Calculated properties

With r²SCAN, we obtain for a Si dangling bond (backed by two Si and one Ge, a centre of the Pb family) with added F near the interface of SiO<sub>2</sub> on Si<sub>0.5</sub>Ge<sub>0.5</sub>(001) pseudomorphic to Si (0.9 Å into the Si0.5Ge0.5 from interface 1) (remark: one site in one model; the site was built around H, so may be tight; a lower structure may be missing; not checked against measurements) a binding energy (positive if bound) relative to a free F atom (charge 0 before and after) of 5.75 eV, a binding energy (positive if bound) relative to a free F atom (Fermi level at the VBM of Si0.5Ge0.5) of 5.75 eV, a binding energy (positive if bound) relative to a free F atom (Fermi level at mid-gap of Si0.5Ge0.5) of 5.64 eV and a binding energy (positive if bound) relative to a free F atom (Fermi level at the CBM of Si0.5Ge0.5) of 5.43 eV.
With HSE06, we obtain for a defect pair of a strontium dopant on a hafnium site and a zirconium dopant on a hafnium site (Sr<sub>Hf</sub>–Zr<sub>Hf</sub>) in m-HfO<sub>2</sub> (charge -1, spin 1/2, about C1 symmetry, nucleus: Zr with 7 O at 1.94 to 2.29 Å, part of the defect, 3.84 Å from the atom with the most spin) (remark: the isotropic part is numerically unsure by about 3 MHz; the isotropic part lacks core polarization) an isotropic ⁹¹Zr hyperfine coupling a of 0.09 MHz.
With r2SCAN+rVV10, we obtain for a vacuum-separated ZrO<sub>2</sub> (011) slab containing 8 cation planes and constructed from the non-centrosymmetric orthorhombic structure (space group Pca2_1) (polar axis c, at -1.5% biaxial strain, with 1 × (OH⁻ added on the positive face and H⁺ added on the negative face) per 37 Å² cell) (remark: not checked against measurements; the bare film is only metastable) an energy change from the bare film (per pair of charges put on the faces, taking up H2O, negative if favorable) of -3.549 eV.
With RPBE//rev-vdW-DF2, we obtain for RuOF<sub>4</sub>* dissociation to RuOF<sub>3</sub>* + F* on Si/Ru(0001) with 11.8 Si atoms/nm² (1.02 nm² cell) (remark: the layer has a lower arrangement that the search missed; the surface itself rearranges; further bonds break past the saddle) an energy of the transition state relative to the gas-phase reactant of -5.78 eV and an energy of the transition state less that on the clean surface, both relative to the gas of -2.93 eV.
With r²SCAN, we obtain for Al on Si's site next to Zr on Si's site in alpha-quartz SiO2 (P3221) (net spin 2 μB at charge +1 and 1 μB at charge 0, in a metastable form at charge 0) (remark: it has rearranged away from the named sites; the same atoms are lower as another defect; one charge would lose its carrier to a band; from an extrapolated curve; such values missed their lab check) a relaxation energy (charge +1, from the geometry of charge 0) of 1.32 eV.
With PBEsol on HSE06 geometries, we obtain for P on Si's site next to Ti on Si's site in β-Si3N4 (P63/m) (charge 0, spin 1/2, about C1 symmetry, nucleus: Si with 4 N at 1.67 to 1.74 Å, 2.98 Å from the atom with the most spin) (remark: the isotropic part lacks core polarization) an isotropic ²⁹Si hyperfine coupling a of -33.5 MHz and an axial ²⁹Si hyperfine coupling b (A∥ = a + 2b) of -1.81 MHz.
With a mean-field microkinetic model on optB88-vdW//rev-vdW-DF2 (worse than guessing on published processes), we obtain for the thermal ABC-type ALD process CpIr(C4H6)/O<sub>2</sub>/H<sub>2</sub> for Ir on the Ir(211) surface (doses: 10 Pa for 2 s then 100 Pa for 10 s then 100 Pa for 10 s, with 5 s purges) (remark: this model missed its lab check; every site acts as a step edge in the model; the precursor already loosens a ligand as it lands; the model has no sink for the precursor's carbon, so any that stays limits growth) a lowest temperature of the ALD window (scanned from 50 to 400 °C) of 175 °C.
With transition-state theory with Eckart tunneling on ωB97M-V//ωB97X-D3(BJ), we obtain for the exchange reaction HfF<sub>4</sub>(g) + BBr<sub>3</sub>(g) → HfBrF<sub>3</sub>(g) + BBr<sub>2</sub>F(g) (remark: not checked against measurements; part of the path wasn't followed, so the barrier may be higher; overstated, as the saddle lies below the reactants) a log10 of the reaction probability per collision (100 °C, high-pressure limit) of -3.0, a log10 of the reaction probability per collision (200 °C, high-pressure limit) of -3.3, a log10 of the reaction probability per collision (300 °C, high-pressure limit) of -3.6 and a log10 of the reaction probability per collision (400 °C, high-pressure limit) of -3.7.